Simulation summary

According to r2SCAN, IrPd on amorphous ZrO2 (remark: a learned potential made the glass) has a work function of the parted electrode of 4.68 eV and a unrelaxed work of separation of 1.20 J/m².